| Compound | Space group | Method | Remark | Excess enthalpy over a mechanical mixture of P42/mnm IrO2 and P42/mnm WO2 [meV per atom] |
|---|---|---|---|---|
| IrW3O8 | Immm | PBEsol | doubtful: the cell and its end members may not have kept one structure | 22.18 |